Q: What does HSE06 on r2SCAN geometries give for an In atom (with a share of the trapped electrons; neighbours O at 2.04, 2.18, 2.23, 2.34 and 2.59 Å; nearest metal Zn at 2.65 Å; 2.31 Å from the defect) at an O vacancy (charge 0; the missing O was bonded to 1 In, 1 Ga and 2 Zn; nearest metals Zn at 1.4 Å, Zn at 1.7 Å, In at 2.3 Å, Ga at 2.7 Å and Ga at 3.1 Å) in a-InGaZnO4 (cooling rate 3 K/ps) (remark: such values missed their lab check, which had only other elements; a learned potential made the glass; includes a lasting rearrangement of the glass; the sign means little, as η is near 1)?
A: The ¹¹⁵In nuclear quadrupole coupling constant (C_Q) is 385 MHz and the η (EFG) is 0.92.